We ran DFT (PBEsol) on Cl_O (site 2 of 4) in Ti3SnO8 [P2] (1 in every 32 substituted) and found that its substitution energy is 3.3 eV.